Computed values

r2SCAN-D4//PBE0-D3(BJ) predicts that the gas-phase reaction SnH3Et → SnH2Et + H has a ΔH_diss(298 K) of the bond of 305.8 kJ/mol.
r2SCAN-D4//PBE0-D3(BJ) predicts that the gas-phase reaction TiCl3(O2CH) → TiCl3 + O2CH (remark: not checked against measurements) has a ΔH_diss(298 K) of the bond of 377.5 kJ/mol.
ωB97M-V//PBE0-D3(BJ) gives the gas-phase reaction Ge(hmds)2 → Ge(hmds) + hmds (hmds: bis(trimethylsilyl)amido) (remark: not checked against measurements) a ΔH_diss(298 K) of the bond of 350.4 kJ/mol, a free energy change ΔG for the reaction at 298 K, 1 bar of 276 kJ/mol, a free energy change ΔG for the reaction at 500 K, 1 bar of 224 kJ/mol and a free energy change ΔG for the reaction at 700 K, 1 bar of 174 kJ/mol.
r2SCAN-D4//PBE0-D3(BJ) predicts that the gas-phase reaction Ru(OAc)2 → Ru(OAc) + OAc (remark: not checked against measurements) has a ΔH_diss(298 K) of the bond of 441.6 kJ/mol.
ωB97M(2)//PBE0-D3(BJ) gives the gas-phase reaction GeBr4 → GeBr3 + Br a ΔH_diss(298 K) of the bond of 303.5 kJ/mol.
ωB97M(2)//PBE0-D3(BJ) predicts that the gas-phase reaction CdBr → Cd + Br has a ΔH_diss(298 K) of the bond of 148.5 kJ/mol.
ωB97M-V//PBE0-D3(BJ) predicts that the gas-phase reaction HfCpH3 → HfCpH2 + H (remark: not checked against measurements) has a ΔH_diss(298 K) of the bond of 333.7 kJ/mol, a free energy change ΔG for the reaction at 298 K, 1 bar of 292 kJ/mol, a free energy change ΔG for the reaction at 500 K, 1 bar of 263 kJ/mol and a free energy change ΔG for the reaction at 700 K, 1 bar of 233 kJ/mol.
PBE0-D3(BJ) predicts that the gas-phase reaction GeCl4(NCMe) → GeCl4 + MeCN (NCMe: acetonitrile) (remark: not checked against measurements; a ligand is only loosely held) has a ΔH_diss(298 K) of the bond of 8.1 kJ/mol and an entropy of reaction at 298 K and 1 bar of 102 J/(mol K).
r2SCAN-D4//PBE0-D3(BJ) predicts that the gas-phase reaction SiF(NMe2)3 → Si(NMe2)3 + F has a ΔH_diss(298 K) of the bond of 660.7 kJ/mol.
r2SCAN-D4//PBE0-D3(BJ) predicts that the gas-phase reaction InCpCl2 → InCpCl + Cl (remark: not checked against measurements) has a ΔH_diss(298 K) of the bond of 352.1 kJ/mol.
PBE0-D3(BJ) gives the gas-phase reaction SnMe(NMe2)3 → Sn(NMe2)3 + Me a ΔH_diss(298 K) of the bond of 246.9 kJ/mol and an entropy of reaction at 298 K and 1 bar of 151 J/(mol K).
ωB97M(2)//PBE0-D3(BJ) gives the gas-phase reaction YCp2H → YCp2 + H (remark: not checked against measurements) a ΔH_diss(298 K) of the bond of 307.2 kJ/mol.